Computed values

PBEsol+DMFT run on V2TiMoO8 in Immm finished: largest lasting moment of a d shell in the paramagnet = 1.890 μB, largest instantaneous moment of a d shell = 2.170 μB
PBEsol+DMFT run on (100) BaFeCoP2 surface in I-4m2, t_film = 5.6 Å finished: largest lasting moment of a d shell in the paramagnet = 1.408 μB, largest instantaneous moment of a d shell = 2.059 μB, mass enhancement of the quasiparticles = 2.331
PBEsol+DMFT run on Cu2ZnSiS4 in Pmn21, Ni substituting for Zn, 1 in 4 finished: largest lasting moment of a d shell in the paramagnet = 0.868 μB, largest instantaneous moment of a d shell = 1.028 μB
PBEsol+DMFT run on Ti2TaMoCo12 in Fmm2 finished: largest lasting moment of a d shell in the paramagnet = 0.512 μB, largest instantaneous moment of a d shell = 1.785 μB, mass enhancement of the quasiparticles = 1.758
PBEsol+DMFT run on SrMnSb2 in P4/nmm (remark: not the ground state) finished: largest lasting moment of a d shell in the paramagnet = 3.478 μB, largest instantaneous moment of a d shell = 3.620 μB
PBEsol+DMFT run on L12 TiCo3 in Pm-3m finished: largest lasting moment of a d shell in the paramagnet = 0.386 μB, largest instantaneous moment of a d shell = 1.616 μB, mass enhancement of the quasiparticles = 1.709
PBEsol+DMFT run on D03 triiron aluminide, Co_Al, 1 of 8 replaced finished: largest lasting moment of a d shell in the paramagnet = 2.218 μB, largest instantaneous moment of a d shell = 2.539 μB
PBEsol+DMFT run on SrRh2Sn2 in I4/mmm finished: largest lasting moment of a d shell in the paramagnet = 0.041 μB, largest instantaneous moment of a d shell = 1.139 μB, mass enhancement of the quasiparticles = 1.068
PBEsol+DMFT run on ScHfCo2 in P4/mmm, (110) surface, 6.6 Å film finished: largest lasting moment of a d shell in the paramagnet = 0.264 μB, largest instantaneous moment of a d shell = 1.460 μB, mass enhancement of the quasiparticles = 1.369
PBEsol+DMFT run on FePtNi2 in I4/mmm, neutral v_Pt, 32-site supercell finished: largest lasting moment of a d shell in the paramagnet = 2.718 μB, largest instantaneous moment of a d shell = 2.888 μB
PBEsol+DMFT run on Co3Cu in P4/mmm, neutral v_Cu, 32-site supercell finished: largest lasting moment of a d shell in the paramagnet = 0.940 μB, largest instantaneous moment of a d shell = 1.656 μB
PBEsol+DMFT run on (101) Ru4FeIr4 surface in I4/mmm, t_film = 3.4 Å finished: largest lasting moment of a d shell in the paramagnet = 2.577 μB, largest instantaneous moment of a d shell = 2.817 μB